formula & space group & system & method & remark & result & lab value \\
\hline
Hg₂MnS₂Se₂Zn & P1, no. 1 & - & HSE06 & - & highest spin moment of any atom 4.459 Bohr magnetons & - \\
ilmenite-type nickel titanate & - & under uniaxial strain of +3% in the [1-100] direction & HSE06 & not the ground state & highest spin moment of any atom 1.741 Bohr magnetons; strain-induced change in total energy 6.994 meV/atom; axial stress under uniaxial loading (tensile positive) 7.430 GPa & unstrained NiTiO3 (trigonal, R-3): ordered moment = 2.2 μB (for Ni, 4.2 K) \\
GaI₄MoO & C2, no. 5 & - & LDA & - & highest spin moment of any atom 0.697 Bohr magnetons & - \\
F₆FeNO₂ & Cmmm, no. 65 & external pressure of 6 GPa & HSE06+D3(BJ) & - & highest spin moment of any atom 2.561 Bohr magnetons & - \\
AgAlNi₂O₄ & I-42m, no. 121 & under biaxial strain of +2.4% in the (110) plane & BEEF-vdW & - & highest spin moment of any atom 1.522 Bohr magnetons; strain-induced change in total energy 5.911 meV/atom; mean biaxial stress (tension positive) 3.430 GPa & - \\
AlPt₂V & Fm-3m, no. 225 & with the lattice vectors of VNi₂Al & PBEsol & doubtful: two programs disagree under PBEsol & highest spin moment of any atom 0.028 Bohr magnetons & - \\
BaCu₃O₄ & Cmmm, no. 65 & under biaxial strain of +3% in the (010) plane & r²SCAN & - & highest spin moment of any atom 0.567 Bohr magnetons; strain-induced change in total energy 14.23 meV/atom; mean biaxial stress (tension positive) 4.881 GPa & - \\
Na2AuCoO4 & Cm & +1.5% biaxial strain in the (100) plane, other dimensions held & r²SCAN+rVV10 & - & highest spin moment of any atom 1.624 Bohr magnetons; strain-induced change in total energy 2.222 meV/atom; mean biaxial stress (tension positive) 1.700 GPa & - \\